formula, symmetry, system, method, remark, γ_surf [J/m^2]
(100)-oriented AlCaPt2Si surface, P4/nmm, 4.1 Å film, DFT-HSE06, doubtful: it includes the strain energy of another functional's geometry, 1.16
(10-10)-oriented CaSb surface, P63/mmc, 8.2 Å film, DFT-PBEsol, "doubtful: the cells may differ in a second way, such as a distortion that only some of them made, so their differences needn't come from the stated change", 0.52
MnAu4Ag, P4/mmm, "(101) surface, 12.5 Å film", DFT-r2SCAN, not the ground state, 1.25
(100)-oriented AgCuSr surface, I-4m2, 8.5 Å film, DFT-PBEsol, -, 0.84